First-principles data

At the DFT (r2SCAN) level, Ti2Nb4C3S3 in C2/c shows an electrons per atom (filled shells, S 3p) of 4.6 and a band centre from the Fermi level (filled shells, S 3p) of -5.51 eV.